Calculated properties

tetragonal Ba2NiO4 (space group I4/mmm)
functional: r2SCAN+U
intraband plasma frequency: 2.21 eV
RMS Fermi velocity: 2.42 ×10⁵ m/s
λ × ρ0: 29.5 ×10⁻¹⁶ Ω m²
smallest intraband plasma frequency: 1.47 eV
maximum plasma frequency: 2.50 eV
ρ × λ (best axis): 26.7 ×10⁻¹⁶ Ω m²

Zn5Ga3 (space group I-4m2)
functional: r2SCAN meta-GGA
intraband plasma frequency: 10.20 eV
RMS Fermi velocity: 15.0 ×10⁵ m/s
λ × ρ0: 7.38 ×10⁻¹⁶ Ω m²
smallest intraband plasma frequency: 9.41 eV
maximum plasma frequency: 10.57 eV
ρ × λ (best axis): 6.94 ×10⁻¹⁶ Ω m²

tetragonal Cr2MnZn (space group P4mm)
functional: r2SCAN meta-GGA
intraband plasma frequency: 3.13 eV
RMS Fermi velocity: 2.95 ×10⁵ m/s
λ × ρ0: 19.2 ×10⁻¹⁶ Ω m²
smallest intraband plasma frequency: 0.31 eV
maximum plasma frequency: 3.83 eV
ρ × λ (best axis): 13.0 ×10⁻¹⁶ Ω m²

orthorhombic Sc4As3Se (space group Cmmm)
functional: r2SCAN meta-GGA
intraband plasma frequency: 3.92 eV
RMS Fermi velocity: 7.17 ×10⁵ m/s
λ × ρ0: 23.2 ×10⁻¹⁶ Ω m²
smallest intraband plasma frequency: 3.83 eV
maximum plasma frequency: 3.98 eV
ρ × λ (best axis): 22.6 ×10⁻¹⁶ Ω m²

orthorhombic TaNbB (space group Cmcm)
functional: r2SCAN meta-GGA
intraband plasma frequency: 5.49 eV
RMS Fermi velocity: 5.62 ×10⁵ m/s
λ × ρ0: 9.58 ×10⁻¹⁶ Ω m²
smallest intraband plasma frequency: 4.09 eV
maximum plasma frequency: 6.43 eV
ρ × λ (best axis): 7.17 ×10⁻¹⁶ Ω m²

tetragonal PdPtAuSn (space group I-4m2)
functional: r2SCAN meta-GGA
intraband plasma frequency: 6.50 eV
RMS Fermi velocity: 7.06 ×10⁵ m/s
λ × ρ0: 10.0 ×10⁻¹⁶ Ω m²
smallest intraband plasma frequency: 5.82 eV
maximum plasma frequency: 7.67 eV
ρ × λ (best axis): 8.01 ×10⁻¹⁶ Ω m²

La2C3 (space group I-43d)
functional: r2SCAN meta-GGA
intraband plasma frequency: 1.29 eV
RMS Fermi velocity: 1.51 ×10⁵ m/s
λ × ρ0: 48.5 ×10⁻¹⁶ Ω m²

monoclinic La7Ir4Pd (space group Cm)
functional: r2SCAN meta-GGA
intraband plasma frequency: 2.46 eV
RMS Fermi velocity: 3.24 ×10⁵ m/s
λ × ρ0: 28.9 ×10⁻¹⁶ Ω m²
smallest intraband plasma frequency: 2.29 eV
maximum plasma frequency: 2.68 eV
ρ × λ (best axis): 24.1 ×10⁻¹⁶ Ω m²

orthorhombic Ta3PtN (space group Cmcm)
functional: r2SCAN meta-GGA
intraband plasma frequency: 3.45 eV
RMS Fermi velocity: 3.50 ×10⁵ m/s
λ × ρ0: 15.4 ×10⁻¹⁶ Ω m²
smallest intraband plasma frequency: 2.98 eV
maximum plasma frequency: 4.14 eV
ρ × λ (best axis): 11.2 ×10⁻¹⁶ Ω m²

trigonal Y3Rh2Ir (space group P-3m1)
functional: r2SCAN meta-GGA
intraband plasma frequency: 3.78 eV
RMS Fermi velocity: 4.91 ×10⁵ m/s
λ × ρ0: 18.5 ×10⁻¹⁶ Ω m²
smallest intraband plasma frequency: 3.78 eV
maximum plasma frequency: 3.79 eV
ρ × λ (best axis): 18.4 ×10⁻¹⁶ Ω m²

orthorhombic La3Au4Ge4 (space group Immm)
functional: r2SCAN meta-GGA
intraband plasma frequency: 2.90 eV
RMS Fermi velocity: 4.61 ×10⁵ m/s
λ × ρ0: 29.1 ×10⁻¹⁶ Ω m²
smallest intraband plasma frequency: 2.03 eV
maximum plasma frequency: 3.25 eV
ρ × λ (best axis): 22.8 ×10⁻¹⁶ Ω m²

tetragonal BaAg6Sn2 (space group P4/mmm)
functional: r2SCAN meta-GGA
intraband plasma frequency: 4.79 eV
RMS Fermi velocity: 8.38 ×10⁵ m/s
λ × ρ0: 18.7 ×10⁻¹⁶ Ω m²
smallest intraband plasma frequency: 4.78 eV
maximum plasma frequency: 4.80 eV
ρ × λ (best axis): 17.9 ×10⁻¹⁶ Ω m²

cubic Pd2CuAl (space group Fm-3m)
functional: r2SCAN meta-GGA
intraband plasma frequency: 7.36 eV
RMS Fermi velocity: 8.52 ×10⁵ m/s
λ × ρ0: 8.03 ×10⁻¹⁶ Ω m²

La2Mn2Si2C (space group C2/m)
functional: r2SCAN meta-GGA
intraband plasma frequency: 1.62 eV
RMS Fermi velocity: 2.03 ×10⁵ m/s
λ × ρ0: 41.2 ×10⁻¹⁶ Ω m²
smallest intraband plasma frequency: 1.56 eV
maximum plasma frequency: 1.71 eV
ρ × λ (best axis): 36.1 ×10⁻¹⁶ Ω m²

monoclinic OsSi2 (space group C2/m)
functional: r2SCAN meta-GGA
intraband plasma frequency: 1.05 eV
RMS Fermi velocity: 2.47 ×10⁵ m/s
λ × ρ0: 116 ×10⁻¹⁶ Ω m²
smallest intraband plasma frequency: 0.70 eV
maximum plasma frequency: 1.42 eV
ρ × λ (best axis): 67.4 ×10⁻¹⁶ Ω m²

orthorhombic YScAu6 (space group Pmm2)
functional: r2SCAN meta-GGA
intraband plasma frequency: 4.57 eV
RMS Fermi velocity: 6.49 ×10⁵ m/s
λ × ρ0: 16.3 ×10⁻¹⁶ Ω m²
smallest intraband plasma frequency: 4.12 eV
maximum plasma frequency: 4.87 eV
ρ × λ (best axis): 14.6 ×10⁻¹⁶ Ω m²

triclinic CoCr3(PO4)6 (space group P1)
functional: r2SCAN+U
intraband plasma frequency: 0.42 eV
RMS Fermi velocity: 0.64 ×10⁵ m/s
λ × ρ0: 198 ×10⁻¹⁶ Ω m²
smallest intraband plasma frequency: 0.28 eV
maximum plasma frequency: 0.55 eV
ρ × λ (best axis): 124 ×10⁻¹⁶ Ω m²

Bi3O3S (space group R-3)
functional: r2SCAN meta-GGA
intraband plasma frequency: 1.75 eV
RMS Fermi velocity: 3.03 ×10⁵ m/s
λ × ρ0: 51.5 ×10⁻¹⁶ Ω m²
smallest intraband plasma frequency: 1.56 eV
maximum plasma frequency: 1.84 eV
ρ × λ (best axis): 45.6 ×10⁻¹⁶ Ω m²

tetragonal Ba2MnPt4Ga3 (space group P-4m2)
functional: r2SCAN meta-GGA
intraband plasma frequency: 3.68 eV
RMS Fermi velocity: 5.15 ×10⁵ m/s
λ × ρ0: 20.0 ×10⁻¹⁶ Ω m²
smallest intraband plasma frequency: 3.01 eV
maximum plasma frequency: 3.97 eV
ρ × λ (best axis): 17.5 ×10⁻¹⁶ Ω m²

monoclinic Co4BP3 (space group Pm)
functional: r2SCAN meta-GGA
intraband plasma frequency: 3.60 eV
RMS Fermi velocity: 5.38 ×10⁵ m/s
λ × ρ0: 20.8 ×10⁻¹⁶ Ω m²
smallest intraband plasma frequency: 2.62 eV
maximum plasma frequency: 4.70 eV
ρ × λ (best axis): 11.9 ×10⁻¹⁶ Ω m²

NiPt5 (space group C2/m)
functional: r2SCAN meta-GGA
intraband plasma frequency: 6.29 eV
RMS Fermi velocity: 5.01 ×10⁵ m/s
λ × ρ0: 7.17 ×10⁻¹⁶ Ω m²
smallest intraband plasma frequency: 5.16 eV
maximum plasma frequency: 7.27 eV
ρ × λ (best axis): 5.53 ×10⁻¹⁶ Ω m²

tetragonal CrIrPt2 (space group P4mm)
functional: r2SCAN meta-GGA
intraband plasma frequency: 5.11 eV
RMS Fermi velocity: 4.25 ×10⁵ m/s
λ × ρ0: 8.91 ×10⁻¹⁶ Ω m²
smallest intraband plasma frequency: 2.51 eV
maximum plasma frequency: 6.01 eV
ρ × λ (best axis): 6.62 ×10⁻¹⁶ Ω m²

orthorhombic Ti6TaNb2 (space group Ibam)
functional: r2SCAN meta-GGA
intraband plasma frequency: 2.12 eV
RMS Fermi velocity: 1.73 ×10⁵ m/s
λ × ρ0: 21.0 ×10⁻¹⁶ Ω m²
smallest intraband plasma frequency: 2.04 eV
maximum plasma frequency: 2.25 eV
ρ × λ (best axis): 19.4 ×10⁻¹⁶ Ω m²

beta-Ti3Au
functional: r2SCAN meta-GGA
intraband plasma frequency: 2.62 eV
RMS Fermi velocity: 2.24 ×10⁵ m/s
λ × ρ0: 17.1 ×10⁻¹⁶ Ω m²

monoclinic Ag3Au4In2 (space group C2/m)
functional: r2SCAN meta-GGA
intraband plasma frequency: 7.83 eV
RMS Fermi velocity: 12.3 ×10⁵ m/s
λ × ρ0: 10.1 ×10⁻¹⁶ Ω m²
smallest intraband plasma frequency: 7.41 eV
maximum plasma frequency: 8.39 eV
ρ × λ (best axis): 8.75 ×10⁻¹⁶ Ω m²

Sc2Pd3Cu3 (space group Pmmm)
functional: r2SCAN meta-GGA
intraband plasma frequency: 3.81 eV
RMS Fermi velocity: 3.85 ×10⁵ m/s
λ × ρ0: 15.4 ×10⁻¹⁶ Ω m²
smallest intraband plasma frequency: 3.10 eV
maximum plasma frequency: 4.26 eV
ρ × λ (best axis): 12.3 ×10⁻¹⁶ Ω m²

hexagonal Hf2TaAlB8 (space group P6/mmm)
functional: r2SCAN meta-GGA
intraband plasma frequency: 4.58 eV
RMS Fermi velocity: 6.68 ×10⁵ m/s
λ × ρ0: 17.1 ×10⁻¹⁶ Ω m²
smallest intraband plasma frequency: 4.21 eV
maximum plasma frequency: 4.76 eV
ρ × λ (best axis): 14.9 ×10⁻¹⁶ Ω m²

HgNi2S3 (space group P-3m1)
functional: r2SCAN meta-GGA
intraband plasma frequency: 2.40 eV
RMS Fermi velocity: 4.68 ×10⁵ m/s
λ × ρ0: 42.6 ×10⁻¹⁶ Ω m²
smallest intraband plasma frequency: 2.16 eV
maximum plasma frequency: 2.51 eV
ρ × λ (best axis): 38.2 ×10⁻¹⁶ Ω m²

monoclinic In8Sn2Bi (space group C2/m)
functional: r2SCAN meta-GGA
intraband plasma frequency: 6.10 eV
RMS Fermi velocity: 9.16 ×10⁵ m/s
λ × ρ0: 13.0 ×10⁻¹⁶ Ω m²
smallest intraband plasma frequency: 5.22 eV
maximum plasma frequency: 6.56 eV
ρ × λ (best axis): 11.3 ×10⁻¹⁶ Ω m²

monoclinic Y2WCrSi2C (space group Cm)
functional: r2SCAN meta-GGA
intraband plasma frequency: 2.38 eV
RMS Fermi velocity: 3.73 ×10⁵ m/s
λ × ρ0: 33.4 ×10⁻¹⁶ Ω m²
smallest intraband plasma frequency: 1.92 eV
maximum plasma frequency: 2.87 eV
ρ × λ (best axis): 22.7 ×10⁻¹⁶ Ω m²

tetragonal Ca2Sc2Ge2O (space group I4/mmm)
functional: r2SCAN meta-GGA
intraband plasma frequency: 1.44 eV
RMS Fermi velocity: 4.13 ×10⁵ m/s
λ × ρ0: 107 ×10⁻¹⁶ Ω m²
smallest intraband plasma frequency: 1.09 eV
maximum plasma frequency: 1.59 eV
ρ × λ (best axis): 91.7 ×10⁻¹⁶ Ω m²

monoclinic Ag2CuGaF6 (space group P2_1/c)
functional: r2SCAN meta-GGA
intraband plasma frequency: 1.24 eV
RMS Fermi velocity: 1.65 ×10⁵ m/s
λ × ρ0: 96.9 ×10⁻¹⁶ Ω m²
smallest intraband plasma frequency: 1.20 eV
maximum plasma frequency: 1.26 eV
ρ × λ (best axis): 81.4 ×10⁻¹⁶ Ω m²